{"compound": "InGaAsP", "space_group": "P1", "method": "r2SCAN meta-GGA", "bulk modulus [GPa]": 64}
{"compound": "NbSiSb", "space_group": "P4/nmm", "system": "(101) surface, 6.6 Å film", "method": "HSE06 hybrid DFT", "remark": "doubtful: it includes the strain energy of another functional's geometry", "surface energy [J/m²]": 1.8}
{"compound": "Ni3AuSb8(0001) surface", "space_group": "R-3, rhombohedral", "system": "film thickness 3.6 Å", "method": "DFT (PBEsol)", "workfunction [eV]": 4.3}
{"compound": "Hf5Sb3", "space_group": "Fmmm, orthorhombic", "system": "neutral V_Hf center (4-fold site), supercell size: 32 atoms", "method": "r2SCAN meta-GGA", "DOS near E_F (about ±0.4 eV) [states/eV per atom]": 0.506}
{"compound": "ordered TiNiGe0.5Si0.5(1 1 0) surface", "space_group": "Pmc21, orthorhombic", "system": "film thickness 9.7 Å", "method": "HSE06 hybrid DFT", "workfunction [eV]": 5.2}
{"compound": "tetragonal HfO2", "system": "Co_Hf center, 6.25% Co doping", "measured": "undoped HfO2 (monoclinic, P21/c): band gap = 5.8 eV", "method": "HISS", "calculated largest E_g near the Fermi energy [eV]": 3.368, "calculated HOMO-LUMO energy gap ΔE_HL [eV]": 3.368, "total spin magnetic moment of the cell [Bohr magnetons]": 5, "maximum spin magnetic moment on a single atom [Bohr magnetons]": 3.343}
{"compound": "ZrI2Cl", "space_group": "Amm2", "system": "S substituting for I (site 2 of 3), 1 in 16", "method": "r2SCAN+D3(BJ)", "substitutional energy [eV]": -0.5}
{"compound": "ordered Mg0.5Cd0.5Se0.5Te0.5", "space_group": "R3m, rhombohedral", "method": "HSE06 hybrid DFT", "calculated smallest valence-to-conduction band gap at the same k-point [eV]": 1.811, "hole eff. mass (directional harmonic avg.) [m₀]": 0.312}